DFT results

| Crystal | Space group | Case | Theory | Remark | Result |
|---|---|---|---|---|---|
| tetragonal GeZnSe₂ | P4mm, tetragonal | at 6 GPa | rev-vdW-DF2 | - | DOS within ~0.2 eV of EF 0.338 states/eV per atom; avg. Fermi velocity vF 4.550 10⁵ m/s |
| cubic CrMgO₃ | Pm3̄m, cubic | on the lattice of MgVO3 | DFT (r2SCAN) | - | DOS within ~0.2 eV of EF 0.757 states/eV per atom; spin polarisation in the vicinity of the Fermi level 100 %; maximum atom-resolved spin moment 1.967 μ_B |
| orthorhombic Ta₂SiGe | Pmmm, orthorhombic | on the lattice of Hf2SiGe | DFT (PBE) | - | DOS within ~0.2 eV of EF 0.570 states/eV per atom |
| tetragonal Bi₂Mn₂Ba | I4/mmm, tetragonal | on the lattice of BaMn2Sb2 | revTPSS | doubtful | DOS within ~0.2 eV of EF 0.161 states/eV per atom |
| MgMnBi | F-43m | - | PW91 | - | DOS within ~0.2 eV of EF 0.881 states/eV per atom; avg. Fermi velocity vF 2.449 10⁵ m/s; spin polarisation in the vicinity of the Fermi level -78.53 %; maximum atom-resolved spin moment 3.595 μ_B |
| Nb | Im-3m | - | rev-vdW-DF2 | - | DOS within ~0.2 eV of EF 1.582 states/eV per atom; avg. Fermi velocity vF 5.491 10⁵ m/s |
| YNi2B2C | I4/mmm | -1.5% biaxial strain in the (110) plane | DFT (PBEsol) | - | DOS within ~0.2 eV of EF 0.431 states/eV per atom; E(ε) − E(0) 5.937 meV/atom; mean biaxial stress (tension positive) -6.197 GPa |
| trigonal WSiC₂ | P3m1, trigonal | -2.4% biaxial strain in the (10-10) plane | DFT (PBEsol) | - | DOS within ~0.2 eV of EF 0.356 states/eV per atom |
| tetragonal Sn₃C₂Ge | I4̄m2, tetragonal | -1% uniaxial strain along [110] | DFT (PBE) | doubtful | DOS within ~0.2 eV of EF 0.111 states/eV per atom |
| hexagonal TaSe₂ | P6₃/mmc, hexagonal | - | rev-vdW-DF2 | - | DOS within ~0.2 eV of EF 0.815 states/eV per atom |
| Ge₂P₂Te | - | atomically thin sheet, -2.4% biaxial strain in its plane | DFT (LDA) | - | DOS within ~0.2 eV of EF 0.347 states/eV per atom; E(ε) − E(0) 14.38 meV/atom; mean in-plane stress (σxx + σyy)/2 (negative in compression) -4.596 N/m |
| cubic TaRuLaNaO₆ | F4̄3m, cubic | - | revTPSS | doubtful | DOS within ~0.2 eV of EF 0.290 states/eV per atom; spin polarisation in the vicinity of the Fermi level -80.27 %; maximum atom-resolved spin moment 0.783 μ_B |